Relaxed structures from a DFT study of the gas-phase protolysis VOCl3 + N2H4 → VO(NH2NH)Cl2 + HCl

They can include metastable forms and fragments. Learned potentials proposed many of the starting structures.

A free molecule (2 Cl, 3 H, 2 N, 1 O and 1 V atoms, singlet), relaxed in ωB97X-D3(BJ):
9
pbc="F F F"
V -0.371 0.858 0.007
Cl 0.76 2.718 -0.012
Cl -1.675 0.819 -1.763
N 1.127 -0.295 0.147
H 1.498 -0.508 1.069
N 0.054 -1.114 -0.187
H -0.339 -1.726 0.521
H 0.113 -1.529 -1.11
O -1.167 0.777 1.327
